Within rev-vdW-DF2, the reaction HCOOH* → COOH* + H* on Ru(0001) precovered with 1.3 PhEt per nm² (1.59 nm² cell, PhEt: ethylbenzene) is found to have a dTS(C-H), breaking bond of 1.38 angstrom, an abs(ν_imag) at the TS, rigid slab of 430 cm-1, a net atomic Bader charges summed over the adsorbate in the transition state of -0.64 e and a ZPE correction to the forward barrier of -0.13 eV.